DFT results

compound	system	theory	remark	Ni 2p3/2 core-level binding energy relative to EF (calibrated against one experimental peak) [eV]
NiSi(010) (clean surface, Pnma indexing, b = shortest axis)	surface Ni atom (bonded to 4 Si, and to Cl of the adsorbate; 0.1 Å above the adsorbate-free surface's top heavy atom) beside intact adsorbed SiCl2, at a coverage of 0.89/nm²	r2SCAN ΔSCF on r2SCAN+rVV10 geometries	its lab check passed, but had no case like this; the thin slab distorts; the surface is metastable, as it has a lower form; its calibration, in a metal, may not carry over; at best metastable, as a reacted form is lower	852.83